| Crystal | Symmetry | System | Method | Volume per atom [Å³ per atom] |
|---|---|---|---|---|
| orthorhombic Pb2HfZrO6 | Amm2 | (1+1) SL | MACE-MPA-0+D3(BJ) (machine-learned potential) | 14.7 |